The 108 O atoms in a-InGaO (In:Ga = 1:5) (defect-free, quenched sample 4) was studied in r²SCAN (remark: not checked against measurements; a learned potential made the glass), where its atom-to-atom spread (1σ) of the initial-state O 1s shift equals 0.41 eV, its minimum minus mean O 1s binding energy in the initial-state approximation equals -1.02 eV and its highest O 1s binding energy shift from the atoms' average in the initial-state approximation equals 1.01 eV.